[r2SCAN+rVV10] AlCu2Rh (space group P4mm, tetragonal): resistivity times mean free path, ρλ (in the basal plane) = 10.91 10⁻¹⁶ Ω m², resistivity times mean free path, ρλ (along c) = 21.66 10⁻¹⁶ Ω m²
[r2SCAN] TaAl (space group P4/nmm): resistivity times mean free path, ρλ (in the basal plane) = 9.960 10⁻¹⁶ Ω m², resistivity times mean free path, ρλ (along c) = 12.93 10⁻¹⁶ Ω m²
[PBEsol] GaNi2La2As (space group P-6m2, hexagonal): resistivity times mean free path, ρλ (in the basal plane) = 16.12 10⁻¹⁶ Ω m², resistivity times mean free path, ρλ (along c) = 22.02 10⁻¹⁶ Ω m², Poisson's ratio (Hill average) = 0.435, longitudinal speed of sound in a polycrystal = 3.872 km/s, transverse speed of sound in a polycrystal = 1.310 km/s, elastic Debye temperature = 162.3 K
[r2SCAN] MoWNbTa (space group P4mm, tetragonal): resistivity times mean free path, ρλ (in the basal plane) = 7.062 10⁻¹⁶ Ω m², resistivity times mean free path, ρλ (along c) = 7.517 10⁻¹⁶ Ω m²
[PBEsol] TaLaAs2 (space group R-3m, rhombohedral), keeping the LaHfAs2 lattice: resistivity times mean free path, ρλ (in the basal plane) = 21.14 10⁻¹⁶ Ω m², resistivity times mean free path, ρλ (along c) = 32.04 10⁻¹⁶ Ω m²
[PBEsol] ScMgGe2 (space group P4/mmm, tetragonal): resistivity times mean free path, ρλ (in the basal plane) = 8.132 10⁻¹⁶ Ω m², resistivity times mean free path, ρλ (along c) = 11.36 10⁻¹⁶ Ω m², Poisson's ratio (Hill average) = 0.332, longitudinal speed of sound in a polycrystal = 4.826 km/s, transverse speed of sound in a polycrystal = 2.420 km/s, elastic Debye temperature = 308.1 K
[PBEsol] Ru2HfZr (space group P4/mmm, tetragonal), keeping the ZrTaRu2 lattice: resistivity times mean free path, ρλ (in the basal plane) = 15.30 10⁻¹⁶ Ω m², resistivity times mean free path, ρλ (along c) = 14.29 10⁻¹⁶ Ω m²
[BEEF-vdW] RuNbC (space group P3m1, trigonal): resistivity times mean free path, ρλ (in the basal plane) = 9.614 10⁻¹⁶ Ω m², resistivity times mean free path, ρλ (along c) = 6.166 10⁻¹⁶ Ω m²
[PBEsol] AlB2-type BaGa2 (space group P6/mmm): resistivity times mean free path, ρλ (in the basal plane) = 21.45 10⁻¹⁶ Ω m², resistivity times mean free path, ρλ (along c) = 36.56 10⁻¹⁶ Ω m²
[PBEsol] Ag5Ti (space group P-62m, hexagonal): resistivity times mean free path, ρλ (in the basal plane) = 10.93 10⁻¹⁶ Ω m², resistivity times mean free path, ρλ (along c) = 11.38 10⁻¹⁶ Ω m², Poisson's ratio (Hill average) = 0.345, longitudinal speed of sound in a polycrystal = 4.330 km/s, transverse speed of sound in a polycrystal = 2.108 km/s, elastic Debye temperature = 277.1 K
[PBEsol] Ga3Cu2Ca (space group P6/mmm, hexagonal): resistivity times mean free path, ρλ (in the basal plane) = 12.61 10⁻¹⁶ Ω m², resistivity times mean free path, ρλ (along c) = 13.31 10⁻¹⁶ Ω m², Poisson's ratio (Hill average) = 0.238, longitudinal speed of sound in a polycrystal = 4.998 km/s, transverse speed of sound in a polycrystal = 2.932 km/s, elastic Debye temperature = 381.6 K
[PBEsol] AlCdPt2 (space group P4/mmm, tetragonal), keeping the Pt2CdZn lattice: resistivity times mean free path, ρλ (in the basal plane) = 14.72 10⁻¹⁶ Ω m², resistivity times mean free path, ρλ (along c) = 9.907 10⁻¹⁶ Ω m²
[r2SCAN] AlZr2Ti (space group I4/mmm, tetragonal), keeping the ScZr2Al lattice: resistivity times mean free path, ρλ (in the basal plane) = 12.07 10⁻¹⁶ Ω m², resistivity times mean free path, ρλ (along c) = 27.86 10⁻¹⁶ Ω m²
[r2SCAN+rVV10] CaF2-type nickel disilicide, +3.6% biaxial strain parallel to (111): resistivity times mean free path, ρλ (in the basal plane) = 11.83 10⁻¹⁶ Ω m², resistivity times mean free path, ρλ (along c) = 15.38 10⁻¹⁶ Ω m², energy relative to the unstrained cell = 30.83 meV/atom, mean in-plane stress, positive in tension = 9.982 GPa
[PBEsol] Ga2AgGe (space group P4/mmm, tetragonal): resistivity times mean free path, ρλ (in the basal plane) = 7.809 10⁻¹⁶ Ω m², resistivity times mean free path, ρλ (along c) = 7.162 10⁻¹⁶ Ω m², Poisson's ratio (Hill average) = 0.444, longitudinal speed of sound in a polycrystal = 3.442 km/s, transverse speed of sound in a polycrystal = 1.090 km/s, elastic Debye temperature = 142.1 K
[PBEsol] SrTaPt (space group P4/nmm): resistivity times mean free path, ρλ (in the basal plane) = 12.58 10⁻¹⁶ Ω m², Poisson's ratio (Hill average) = 0.316, longitudinal speed of sound in a polycrystal = 3.409 km/s, transverse speed of sound in a polycrystal = 1.767 km/s, elastic Debye temperature = 201.3 K